Computed values

Within r2SCAN ΔSCF on r2SCAN+rVV10 geometries, a C atom (in C8H20N2OTa; bonded to 2 H, N and C; one of 2 alike) of the adsorbed product of the step O-Ta(NtBu)(NEt2)2* + H2O → O-Ta(NtBu)(NEt2)(OH)* + HNEt2 (earlier: Ta(NtBu)(NEt2)3 binds at O-H and loses NEt2 as HNEt2) on hydroxylated monoclinic HfO₂(1̄11) surface (2.3 terminal OH/nm², 2.3 bridging OH/nm²) (θ = 0.76 nm⁻²) (remark: its lab check passed, but had no case like this; the product may have lower forms) is found to have a C 1s core-level binding energy (CLBE, from the surface's pre-adsorption vacuum level, aligned to one measured peak) of 290.99 eV.
Within PBEsol ΔSCF on r2SCAN+rVV10 geometries, a C atom (in C4H11HfO2; bonded to 3 H and C; one of 2 alike) of the adsorbed product of the step O-Hf(OEt)3* → O-HfH(OEt)2* + MeCH=O (earlier: Hf(OEt)4 monomer binds at O-H and loses OEt as EtOH) on OH-terminated α-cristobalite SiO₂(101) bearing 4.9 single Si–OH groups per square nanometer (θ = 0.61 nm⁻²) (remark: its lab check passed, but had no case like this; the product may have lower forms) is found to have a C 1s core-level binding energy (CLBE, from the surface's pre-adsorption vacuum level, aligned to one measured peak) of 290.32 eV.